Calculated properties

Q: What does GGA-PBEsol give for a (110)-oriented surface of L10 AuCu (8.0 Å slab)?
A: The mean NN distance is 2.642 Å, the vertical distance between the film's topmost and bottommost nuclei is 6.001 Å and the closest atom–atom distance is 2.626 Å.

Q: What does LAK give for a neutral O monovacancy (next to 6 Mg) in Mg5CdO6 (C2/m, no. 12) (supercell of 36 atoms)?
A: The calculated maximum gap around the Fermi energy is 2.001 eV and the calculated HOMO-LUMO gap is 1.661 eV.

Task: estimate the PET-MAD-S 1.6 (machine-learned potential) result for In2AlGaP4 (Cm, no. 8).
Answer: volume 22.9 Å3/atom

Task: estimate the GGA-PBEsol result for an isolated sheet of Sn4S4Te3Se.
Answer: mean NN distance 2.688 Å, separation of the outermost nuclei along the surface normal 3.334 Å, lattice parameter a 7.576 Å, mean interatomic distance between selenium and its 3 nearest neighbouring atoms 2.691 Å and mean interatomic distance between tellurium and its 3 nearest neighbouring atoms 2.905 Å